{"formula": "nitrogen-doped silicon (Fd-3m) with a substitutional dopant concentration of 7.7×10²⁰ cm⁻³ (1.56 at.%)", "case": "ordered doping, neutral 3m-symmetry centers, lattice parameters constrained to undoped r2SCAN values, excluding spin-orbit coupling", "xc": "LAK on r2SCAN geometries", "remark": "not checked against measurements; another form is close in energy, and other methods may prefer it", "share of the conduction band edge on N [%]": 4.7, "spin splitting of the conduction band edge (minority minus majority) [eV]": -0.124}
{"formula": "diamond (Fd-3m) with N on 0.781% of the C sites (1.4×10²¹ cm⁻³)", "case": "periodic array of neutral dopants, at the undoped r2SCAN lattice, site symmetry 3m, no spin-orbit coupling", "xc": "HSE06 on r2SCAN geometries", "remark": "not checked against measurements", "share of the conduction band edge on N [%]": 3.8, "spin splitting of the conduction band edge (minority minus majority) [eV]": -0.190}